[DFT (PBE)] zinc blende SiGe, (001)-plane biaxial strain: -2.25%: volume = 21.4 A^3/atom
[DFT (PBE)] copper(II) oxide (CuO), 2D slab: N(E) within ~0.4 eV of E_F = 0.487 states/eV per atom
[optB88-vdW] ZrMoS4, sheet, +3.6% biaxial strain in its plane: strain energy E_s = 33.34 meV/atom, avg. in-plane σ_2D (tension > 0) = 4.124 N/m
[DFT-LDA] monoclinic Ta₂InLuO₈ in P2, (001)-plane biaxial strain: +3%: CBM effective mass = 2.19 m₀
[DFT (PBE)] trigonal MnHgSeTe in P3m1: maximum local spin moment = 4.280 μ_B
[HSE06@PBE] cubic silicon nitride, [001]–[110] shear strain: +5.4%: computed minimum direct energy gap = 3.948 eV; vs measured: unstrained Si3N4 (c (cubic), Fd-3m): band gap = 4.8 eV
[MACE-MPA-0 (machine-learned potential)] orthorhombic silicon dioxide (SiO₂) in Ama2, (100)-plane biaxial strain: -1%: strain energy E_s = 0.603 meV/atom, average in-plane normal stress (+ tensile, − compressive) = -0.619 GPa
[DFT (PBEsol)] Pt2Mo-type Ni₂V, uniaxially strained by +1.5% along [100]: computed band gap = 0.00 eV